{"compound": "V_N–H complex near the Al2O3/Al0.25Ga0.75N(0001) interface", "system": "1.5 Å deep in Al0.25Ga0.75N, interface 1, Ga-face (0001) Al0.25Ga0.75N/Al2O3", "method": "HSE", "remark": "one site in one model; one charge is only metastable; includes a wider rearrangement of the stack; its depth differs with its charge; this method missed its lab check", "(0/-1) charge transition level above the VBM of Al0.25Ga0.75N [eV]": 3.83, "(0/-2) charge transition level above the VBM of Al0.25Ga0.75N [eV]": 3.74}